Simulation summary

According to r²SCAN, tetragonal ordered Si₀.₁Ge₀.₉ (I4̄m2, #119) (+0.8% uniaxial strain along [110]) has a volume of 23 Å³ per atom.

According to GW (G0W0 from HSE06), trigonal ordered Cd₀.₇₅Zn₀.₂₅Se (P3m1, #156) (on the lattice of Cd3ZnS4) has a calculated band gap of 2.2 eV.

At the r²SCAN level, Cd3HgS4 (R3m) shows a lowest optical phonon at the zone centre (negative if imaginary) of 23.39 cm⁻¹.

At the TPSSh level, orthorhombic Cd₃BeSe₂Te₂ (Cmm2, #35) shows a calculated smallest direct gap of 1.662 eV.